Calculated properties

We ran HSE on the Ca_Al–Cu_i center in sapphire (Al2O3) (charge -1, spin 1/2, about C3 symmetry, nucleus: O with 4 Al at 1.85 to 1.99 Å, 3.45 Å from the atom with the most spin, mean of 3 alike) (remark: this charge is never the stable one) and found that its principal ¹⁷O hyperfine value (smallest in size) is -5.61 MHz, its principal ¹⁷O hyperfine value (middle in size) is -5.63 MHz, its principal ¹⁷O hyperfine value (largest in size) is -6.95 MHz and its core-polarization part of the isotropic ¹⁷O hyperfine coupling is -0.01 MHz.

When Si on Hf's site next to interstitial O in HfO2 (Pca21) (charge +1, spin 1/2, about C1 symmetry, nucleus: O with 3 Hf at 1.99 to 2.07 Å, 2.38 Å from the atom with the most spin) is calculated with HSE (remark: the electron may be partly the host's own), the principal ¹⁷O hyperfine value (smallest in size) is -1.76 MHz, the principal ¹⁷O hyperfine value (middle in size) is -1.80 MHz, the principal ¹⁷O hyperfine value (largest in size) is -19.3 MHz and the core-polarization part of the isotropic ¹⁷O hyperfine coupling is 4.49 MHz.

When the C_O–C_O center in monoclinic ZrO2 (P21/c, no. 14) (charge +1, spin 1/2, on the O site with 3 Zr at a mean 2.09 Å and the O site with 3 Zr at a mean 2.09 Å, about C1 symmetry, nucleus: O with 4 Zr at 2.16 to 2.28 Å, 2.97 Å from the atom with the most spin) is calculated with HSE, the principal ¹⁷O hyperfine value (smallest in size) is -1.16 MHz, the principal ¹⁷O hyperfine value (middle in size) is -1.35 MHz, the principal ¹⁷O hyperfine value (largest in size) is -10.5 MHz and the core-polarization part of the isotropic ¹⁷O hyperfine coupling is 2.31 MHz.